DFT results

crystal  space group  system  functional  remark  rigid separation energy (at a rigid opening of 0.15 Å) [J/m²]  rigid separation energy (at a rigid opening of 0.3 Å) [J/m²]  rigid separation energy (at a rigid opening of 0.45 Å) [J/m²]  rigid separation energy (at a rigid opening of 0.6 Å) [J/m²]  rigid separation energy (at a rigid opening of 0.8 Å) [J/m²]  rigid separation energy (at a rigid opening of 1.05 Å) [J/m²]
Mo  Im3̄m, #229  cleavage fracture on (210) planes, interlayer spacing 0.70 Å at the cleavage plane  r²SCAN  r2SCAN probably overstates the clean faces' magnetism  0.168  0.575  1.121  1.728  2.545  3.483